Computed values

| Crystal | Symmetry | System | Functional | Remark | Result |
|---|---|---|---|---|---|
| Zn₄ZrP₂As₂ | P4/mmm, tetragonal | neutral arsenic on the zinc site, simulation box of 36 atoms | DFT (PBE) | doubtful: the average over energy may be far from the value at the Fermi level itself, and can even change the other way | density of electronic states g(E) within roughly 0.4 eV on either side of the Fermi level 0.206 states/eV per atom |
| LaAu₂ | Imma, orthorhombic | neutral hydrogen at an interstitial site, in the lanthanum-rich limit, using a cell of 24 atoms | revPBE | doubtful: it includes the strain energy of another functional's geometry | E_f 0.2 eV |
| HfTiGe2O8 | Immm | neutral Hf-on-Ge antisite, 36-atom cell | PW91 | - | theoretical width of the largest electronic gap close to EF 1.783 eV; theoretical energy of the lowest unoccupied state relative to the highest occupied state 1.783 eV |
| Al₃In₃Ga₂P₆As₂ | P1, triclinic | - | DFT (PBEsol) | - | mean atomic volume 23 A^3/atom |
| GeSb₂Se₄ | R3m, rhombohedral | - | hybrid DFT (HSE06) | doubtful: the step to a band edge, which was taken from another method's bands, may not hold here | theoretical Eg^dir 0.374 eV |
| MgZnS2 | R3m | (11-20) surface, 7.8 Å film | DFT (PBE) | - | theoretical Eg^dir 2.901 eV |
| CaBi₂O₄ | Imma, orthorhombic | antimony atom occupying a bismuth lattice site (4-fold site), substitution level 1/8 | DFT (r2SCAN) | - | lattice parameter along the a axis 6.797 angstrom; length of lattice vector b 7.191 angstrom; length of lattice vector c 9.720 angstrom; average distance from the dopant site to its 4 nearest neighbors 2.198 angstrom; ΔV_atom/V_atom -0.479 % |
| In₃PAsSb | P3m1, trigonal | (112̄0) surface, film thickness 8.7 Å | hybrid DFT (HSE06) | - | ionization potential 5.2 eV |
| CoMn | R3̄m, rhombohedral | (101̄0) surface, film thickness 5.6 Å | DFT (PBEsol) | doubtful | theoretical electronic band gap 0.0 eV |
| Zn3PbSi2Cl18 | - | sheet | DFT (r2SCAN) | - | ionization potential 8.0 eV |
| MoNbS₄ | P6̄m2, hexagonal | neutral molybdenum monovacancy, -1.2% biaxial (0001) strain, 24-atom supercell, elemental reference states | PET-MAD-S 1.6 (machine-learned potential) | doubtful: it includes the strain energy of another functional's geometry | E_f 6.5 eV |
| Nb₃Ni₈ | C2/m, monoclinic | - | DFT-LDA | - | density of electronic states g(E) within roughly 0.4 eV on either side of the Fermi level 0.601 states/eV per atom |
| Ge₅Si | R3, rhombohedral | arsenic atom occupying a silicon lattice site (site 2 of 2), substitution level 1/4 | DFT (PBE) | - | energy of substitution 0.2 eV |
| Cu₂S | - | slab model of the (001) surface, ca. 8 Å thick, outermost copper exchanged for silver | hybrid DFT (HSE06) | - | theoretical electronic band gap 1.6 eV |
| RuAl₂ | I4/mmm, tetragonal | (100) surface, film thickness 12.5 Å | DFT (r2SCAN) | - | average distance from each atom to its closest neighbor 2.558 angstrom; slab thickness between the outermost nuclei 10.88 angstrom; minimum nearest-neighbour distance 2.471 angstrom |
| BeZn3S4 | R3m | neutral Zn-on-Be antisite, 32-atom cell, from the pure elements | DFT (PBEsol) | - | E_f 0.3 eV |
| Al5In2GaAs8 | I-4m2 | - | PET-MAD-S 1.6 (machine-learned potential) | - | K0 64 GPa |
| SnTe₂ | - | isolated sheet | DFT (PBE) | - | work function φ 5.2 eV |
| MnFe₃Ni₂ | P4/mmm, tetragonal | copper atom occupying a nickel lattice site, 12.5% Cu substitution | DFT (PBEsol) | doubtful | density of electronic states g(E) within roughly 0.4 eV on either side of the Fermi level 1.053 states/eV per atom; spin polarization near the Fermi level -10.64 %; total spin moment ms of the cell 23.88 Bohr magnetons; largest local magnetic moment (spin contribution) 2.492 Bohr magnetons |
| Mg₂Zn₃O₅ | R3m, rhombohedral | neutral zinc monovacancy (site 1 of 3), pure-element reservoirs, 30-atom supercell | DFT (PBE) | - | E_f 5.4 eV |
| In₃GaAlAs₅ | R3m, rhombohedral | (112̄0) surface, film thickness 8.4 Å | DFT (PBEsol) | - | theoretical Eg^dir 1.081 eV |
| SnBiSbTe₄ | R3m, rhombohedral | neutral tellurium monovacancy (next to 3 Bi), pure-element reservoirs, 28-atom supercell | PET-MAD-S 1.6 (machine-learned potential) | doubtful: it includes the strain energy of another functional's geometry | E_f 1.5 eV |
| L12 TiCo₃ | - | (111) surface, film thickness 10.2 Å | PET-OMat-S (machine-learned potential) | - | surface energy 2.2 J/m^2 |
| NbWS₂Se₂ | P3m1, trigonal | phosphorus atom occupying a selenium lattice site (next to 3 Nb), substitution level 1/8 | PBE+D3(BJ) | - | energy of substitution 1.5 eV |